Calculated properties

## tetragonal Ag2RuTi2 (space group I4/mmm, tetragonal)
r2SCAN meta-GGA results
density: 8.44 g cm⁻³
energy relative to competing phases: 123 meV/atom
cohesive energy of the solid: 4.52 eV per atom
total density of states (TDOS) at EF: 0.79 per eV per atom

## tetragonal GaIr8Si3Zn4 (space group P4/mmm, tetragonal)
r2SCAN meta-GGA results
density: 15.17 g cm⁻³
energy relative to competing phases: 47 meV/atom
cohesive energy of the solid: 5.44 eV per atom
total density of states (TDOS) at EF: 0.30 per eV per atom

## hexagonal N3Sc4Si (space group P6_3/mmc, hexagonal)
r2SCAN+rVV10 results
density: 3.96 g cm⁻³
energy relative to competing phases: 70 meV/atom
cohesive energy of the solid: 6.35 eV per atom
total density of states (TDOS) at EF: 0.14 per eV per atom

## HfZr2 (space group Cmcm)
r2SCAN meta-GGA results
density: 8.66 g cm⁻³
energy relative to competing phases: 42 meV/atom
cohesive energy of the solid: 5.92 eV per atom
total density of states (TDOS) at EF: 0.74 per eV per atom

## LaBe3N3 (space group Pm-3n)
r2SCAN meta-GGA results
density: 5.45 g cm⁻³
energy relative to competing phases: 125 meV/atom
cohesive energy of the solid: 5.41 eV per atom

## Hf6Os4Au3 (space group I4/mmm)
r2SCAN meta-GGA results
density: 17.44 g cm⁻³
energy relative to competing phases: 65 meV/atom
cohesive energy of the solid: 6.87 eV per atom
total density of states (TDOS) at EF: 0.26 per eV per atom

## tetragonal Cu2Ge2N2SrTh (space group P4mm, tetragonal)
DFT (PBEsol) results
density: 8.12 g cm⁻³
total density of states (TDOS) at EF: 0.21 per eV per atom

## BaAl2HfO6 (space group P-1)
r2SCAN meta-GGA results
density: 5.52 g cm⁻³
cohesive energy of the solid: 6.71 eV per atom

## RuNb38O39 (space group Pmmm)
r2SCAN meta-GGA results
density: 7.27 g cm⁻³
energy relative to competing phases: 34 meV/atom
cohesive energy of the solid: 6.82 eV per atom
total density of states (TDOS) at EF: 0.37 per eV per atom

## Li2CaHf2N4 (space group R-3m)
r2SCAN meta-GGA results
density: 7.65 g cm⁻³
cohesive energy of the solid: 5.69 eV per atom

## Ce2SbO2 (space group P-3m1)
r2SCAN meta-GGA results
density: 6.88 g cm⁻³
energy relative to competing phases: 126 meV/atom
cohesive energy of the solid: 6.04 eV per atom
total density of states (TDOS) at EF: 1.47 per eV per atom

## trigonal Ba2PdPt (space group P-3m1, trigonal)
r2SCAN meta-GGA results
density: 7.79 g cm⁻³
energy relative to competing phases: -8 meV/atom
cohesive energy of the solid: 4.21 eV per atom
total density of states (TDOS) at EF: 0.25 per eV per atom

## orthorhombic O7Pa2Sr2 (space group Imma, orthorhombic)
r2SCAN meta-GGA results
density: 6.83 g cm⁻³
cohesive energy of the solid: 6.97 eV per atom

## Ba4SrO(O2)4 (space group I4/mmm)
r2SCAN meta-GGA results
density: 5.51 g cm⁻³
cohesive energy of the solid: 4.72 eV per atom

## Fe2P-type GePt2 (space group P-62m, hexagonal)
r2SCAN meta-GGA results
density: 16.55 g cm⁻³
energy relative to competing phases: 69 meV/atom
cohesive energy of the solid: 5.44 eV per atom
total density of states (TDOS) at EF: 0.19 per eV per atom

## tetragonal Cu2MoO4 (space group I4_1/amd, tetragonal)
r2SCAN+U results
density: 4.68 g cm⁻³
energy relative to competing phases: 96 meV/atom